| crystal | space group | theory | mean distance from In to its nearest neighbour [Å] | mean distance from Al to its nearest neighbour [Å] |
|---|---|---|---|---|
| Al5InN2P4 | Pm | DFT (r2SCAN) | 2.230 | 2.017 |